Crystal & Symmetry & Case & Theory & Remark & Result & experiment \\
\hline
white tin (tin) & - & (1 0 0)-oriented surface, 14.8 Å thick film & DFT-r2SCAN & - & WF 4.22 eV & work function 4.4 eV ((100) face) \\
rhombohedral Ti$_{2}$Pt$_{2}$GeSi & No. 160 & neutral Ge vacancy (VGe), 24-atom supercell, elemental reference states & revPBE & doubtful: it includes the strain energy of another functional's geometry & ΔE$_{f}$ 3.39 eV & - \\
2H-niobium disulfide & - & 2D sheet, 3L & DFT (LDA) & - & WF 6.33 eV & - \\
Zr2Ti3 & Cm & neutral Zr vacancy (next to 6 Ti and 6 Zr), 30-atom cell, Ti-rich & MACE-MPA-0 (machine-learned potential) & - & ΔE$_{f}$ 2.00 eV & - \\
Ag10P2S8I3Cl & Cm & - & DFT-PBEsol & - & formation energy -0.25 eV atom⁻¹ & - \\
tetragonal RhNiAl$_{2}$ & No. 123 & - & DFT-PBE & - & average DOS within approximately ±0.2 eV of the Fermi level 0.418 states/eV per atom; average electron speed at the Fermi level 4.790 10⁵ m/s & - \\
cubic Li$_{4}$Cl$_{3}$F & No. 221 & - & DFT-PBEsol & - & highest Γ-point phonon frequency of the simulation cell 335.8 cm⁻¹ & - \\
monoclinic Bi$_{3}$SbSeTe$_{5}$ & No. 8 & (0 1 0)-oriented surface, 6.5 Å thick film & LAK & doubtful: it includes the strain energy of another functional's geometry & surface energy per unit area 0.33 J m⁻² & - \\